DFT results

We ran LAK ΔSCF on r²SCAN geometries on a Ga atom (with a share of the trapped electrons; neighbours O at 1.90, 1.94 and 1.97 Å; nearest metal Zn at 2.40 Å; 1.92 Å from the defect) at an O vacancy holding one H (charge -1; as H on metal; the missing O was bonded to 2 Ga and 1 Zn; nearest metals Zn at 1.8 Å, Ga at 1.9 Å, Ga at 2.1 Å, Zn at 2.7 Å and Ga at 3.4 Å) in amorphous Ga-Zn-O with Ga:Zn = 1:2 (remark: not checked against measurements; a learned potential made the glass; metals trap two of the electrons, and in HSE06 such forms are almost never as stable as charge +1; without the cell's charged background, about 0.2 eV higher per unit of positive charge) and found that its core-level Ga 2p binding-energy shift (relative to its element's mean in the defect-free film) is -0.57 eV.